Simulation summary

TaNb3CN3 in P4mm, no. 99 by DFT-PBEsol -> average DOS within approximately ±0.4 eV of the Fermi level 0.406 states/eV per atom
Na2Mn2CS in P4mm, no. 99 by DFT-PBEsol -> a 3.520 Å, lattice parameter c 8.617 Å